Simulation summary

Ce-Pt-In compound CePt4In in No. 216 | PBEsol | density of states N(E) averaged over approximately EF ± 0.2 eV 0.776 states/eV per atom
Zn-Ga-Mg compound Zn2GaMg in No. 51, +2% uniaxial strain along [001] | HSE12s+SOC | density of states N(E) averaged over approximately EF ± 0.2 eV 0.276 states/eV per atom